With rev-vdW-DF2, we obtain for the (10-10) surface of HfN in P63/mmc (8.1 Å film) (remark: doubtful: it includes the strain energy of another functional's geometry) a specific surface energy of 2.51 J m⁻². With DFT-HSE06, we obtain for Ca5Bi3 in P63/mcm, no. 193 a D(E) averaged from about 0.4 eV below to about 0.4 eV above E_F of 0.230 states/eV per atom. With BEEF-vdW, we obtain for Ca2Ti2S3O3 in Fmm2, no. 42 (remark: doubtful) a hole effective mass m_h* harmonically averaged over directions of 0.541 m0. Calculations on Mn2Ti3O8 in C2/m, no. 12 with DFT-r2SCAN (remark: not the ground state) yield a mean nearest-neighbour (NN) distance of manganese for a coordination number of 5 of 2.191 angstrom. Calculations on a neutral Fe monovacancy (site 2 of 4) in Fe7Ni in R-3m, no. 166 (supercell size: 32 atoms, chemical potential limit: Fe-rich) with SevenNet-l3i5 (machine-learned potential) yield a formation energy E_f of 1.42 eV. With DFT-PBEsol, we obtain for Si replacing C in HfZr2CN2 in I4/mmm, no. 139 (1-in-5 replacement) a D(E) averaged from about 0.4 eV below to about 0.4 eV above E_F of 0.281 states/eV per atom. With DFT-r2SCAN, we obtain for Ti2PdSi2 in P4/mbm, no. 127 a lattice parameter along the a axis of 6.237 angstrom and a c lattice constant of 3.781 angstrom. With DFT-PBEsol, we obtain for a neutral Sn vacancy in MnCu4Sn in Cm (36-atom cell, from the pure elements) a formation energy E_f of 2.60 eV. With PBEsol+D3(BJ), we obtain for Bi6S11I in Cm (far pair) a calculated maximum bandgap in the neighbourhood of the Fermi energy of 0.748 eV and a calculated ε(lowest unoccupied) − ε(highest occupied) of 0.748 eV. With DFT-PBEsol, we obtain for Ga substituting for Sb in HgSbAs in P3m1 (1 in 9) a lattice parameter along the a axis of 3.953 angstrom, a c lattice constant of 5.446 angstrom, a mean dopant–neighbour distance over the 6 closest atoms of 2.774 angstrom and a change in cell volume per atom of -1.678 %. With rVV10, we obtain for a sheet of Sn2ZnO3 in Pmn21, no. 31 (1 layer thick) a cleavage energy E_cl of 0.21 J m⁻². Calculations on TiVO4 in Pmc21, no. 26 with r²SCANh yield a calculated maximum bandgap in the neighbourhood of the Fermi energy of 1.541 eV, a calculated ε(lowest unoccupied) − ε(highest occupied) of 1.541 eV and a highest spin moment of any atom of 0.796 μB.